Simulation summary

Ag(C₆H₆N₄)(PF₆) (space group P-1, No. 2) / r2SCAN+rVV10 / electron effective mass for density of states calculations: 3.6 m0 / effective conduction band density of states (300 K): 1.7e+20 cm^-3 / spacing of the two lowest CBs: 0.57 eV / hole effective mass: 2.3 m0 / density-of-states mass md* for holes: 3.9 m0 / Nv at room temperature: 1.9e+20 cm^-3